DFT results

PET-OMAD-S (machine-learned potential) run on YCuSn (P63mc) finished: frequency of the lowest Γ-point optical mode (negative values denote imaginary frequencies) = 102.0 cm^-1
PET-MAD-S 1.6 (machine-learned potential) run on tetragonal CaGaIn₅ (P4/mmm, no. 123) finished: frequency of the lowest Γ-point optical mode (negative values denote imaginary frequencies) = 19.90 cm^-1
PET-OMAD-S (machine-learned potential) run on tetragonal Cs₂MgSiS₄ (I-42m, no. 121) finished: frequency of the lowest Γ-point optical mode (negative values denote imaginary frequencies) = 36.26 cm^-1
r²SCAN+D3(BJ) run on trigonal Hf₂TiS₂Se₄ (P3m1, no. 156), under biaxial strain of -4.5% in the (0001) plane finished: frequency of the lowest Γ-point optical mode (negative values denote imaginary frequencies) = 20.47 cm^-1
HSE06 run on tetragonal Ba₃SnO₄ (I4/mmm, no. 139) finished: frequency of the lowest Γ-point optical mode (negative values denote imaginary frequencies) = -424.9 cm^-1
MACE-MPA-0 (machine-learned potential) run on rhombohedral Au₃In₄ (R-3m, no. 166) finished: frequency of the lowest Γ-point optical mode (negative values denote imaginary frequencies) = 32.56 cm^-1
PBEsol run on tetragonal Zn₂OS (I-42d, no. 122) finished: frequency of the lowest Γ-point optical mode (negative values denote imaginary frequencies) = 96.75 cm^-1
PBEsol run on cubic Pb₂AlTaO₆ (Fm-3m, no. 225), 3 GPa finished: frequency of the lowest Γ-point optical mode (negative values denote imaginary frequencies) = 18.97 cm^-1
r²SCAN run on PdIn2F6 (Fm-3m) finished: frequency of the lowest Γ-point optical mode (negative values denote imaginary frequencies) = 21.88 cm^-1, birefringence Δn (n_e − n_o) = 0.000
BEEF-vdW run on trigonal ZnH₂CdO₂Cl₂ (P3m1, no. 156) finished: frequency of the lowest Γ-point optical mode (negative values denote imaginary frequencies) = -28.48 cm^-1
PBEsol run on LaPdZn2Si (Imm2) finished: frequency of the lowest Γ-point optical mode (negative values denote imaginary frequencies) = 57.06 cm^-1
PET-OMAD-S (machine-learned potential) run on Si3CGe2 (I-4m2), -3.6% uniaxial strain along [110] finished: frequency of the lowest Γ-point optical mode (negative values denote imaginary frequencies) = 90.67 cm^-1
HSE06 run on fluorite-type platinum dialuminide (Fm-3m, no. 225), sheared by +1.12% between the [001] and [110] axes finished: frequency of the lowest Γ-point optical mode (negative values denote imaginary frequencies) = 232.8 cm^-1
PBEsol run on monoclinic BaPbC₄N₄S₄ (C2, no. 5) finished: frequency of the lowest Γ-point optical mode (negative values denote imaginary frequencies) = 23.24 cm^-1
r²SCAN run on tetragonal HfZrSi₂O₈ (I-4, no. 82), under biaxial strain of +1.2% in the (001) plane finished: frequency of the lowest Γ-point optical mode (negative values denote imaginary frequencies) = 170.4 cm^-1, average κ_L at 300 K = 12.69 W/m·K, 300 K lattice thermal conductivity (LTC) transverse to the c axis = 13.93 W/m·K, lattice thermal conductivity in the c direction at 300 K = 10.21 W/m·K, lattice thermal conductivity (κ_xx + κ_yy + κ_zz)/3 at 300 K with one isotope per element = 12.81 W/m·K
PBEsol run on Yb2ScInO (P4/mmm) finished: frequency of the lowest Γ-point optical mode (negative values denote imaginary frequencies) = 86.60 cm^-1
r²SCAN run on L10 VIr (P4/mmm, no. 123) finished: frequency of the lowest Γ-point optical mode (negative values denote imaginary frequencies) = 173.4 cm^-1
HSE06 run on cubic HgPt₃Al₈ (Pm-3m, no. 221) finished: frequency of the lowest Γ-point optical mode (negative values denote imaginary frequencies) = 87.93 cm^-1
r²SCAN run on rhombohedral LaZnGa₂ (R-3m, no. 166), fixed LaAuGa₂ cell finished: frequency of the lowest Γ-point optical mode (negative values denote imaginary frequencies) = 75.84 cm^-1, ρ_ph(300 K) in the ab plane = 31.85 μΩ·cm, c-axis electron-phonon resistivity at 300 K = 38.38 μΩ·cm, λ_ep = 0.480, electron mean free path at 300 K = 6.907 nm
rVV10 run on 6H-cadmium(II) iodide (P3m1, no. 156) finished: frequency of the lowest Γ-point optical mode (negative values denote imaginary frequencies) = 15.35 cm^-1
PBEsol run on monoclinic K₄H₂ClBr (P2/m, no. 10), 8 GPa finished: frequency of the lowest Γ-point optical mode (negative values denote imaginary frequencies) = 40.52 cm^-1, average high-frequency dielectric constant = 2.969, mean long-wavelength refractive index = 1.723
PBEsol run on tetragonal Mg₂HgCd₂S₅ (I-4m2, no. 119), 1.5 GPa finished: frequency of the lowest Γ-point optical mode (negative values denote imaginary frequencies) = 26.67 cm^-1
SG4 run on Nb2VRh (P4/mmm), +3% biaxial strain in the (001) plane finished: frequency of the lowest Γ-point optical mode (negative values denote imaginary frequencies) = 119.9 cm^-1
r²SCAN run on Lu2SiO5 (C2/c) finished: frequency of the lowest Γ-point optical mode (negative values denote imaginary frequencies) = 82.12 cm^-1